Calculated properties

- Ba2Ag3Ga4Al (No. 115): r2SCAN DOS at the Fermi level 0.50 per eV per atom
- YScRh (No. 189): r2SCAN DOS at the Fermi level 1.28 per eV per atom